Simulation summary

crystal, system, method, remark, "formation plus migration energy for long-range diffusion, from the lowest-energy site, charge state +2 [eV]"
O-vacancy defect in low-density a-InGaZnO4 (4.75 g cm⁻³), "168-atom sample no. 4, Fermi level at the conduction band minimum, against ½O2", r2SCAN, a learned potential made the glass; not checked against measurements; corrected for the glass's own relaxation, 3.87